Computed values

Compound & Space group & Case & Functional & Remark & Mean electron effective mass [electron masses] \\
\hline
Cu2NbVO6 & R3, #146 & -4.5% axial strain in the [0001] direction & DFT (PBEsol) & doubtful & 2.18 \\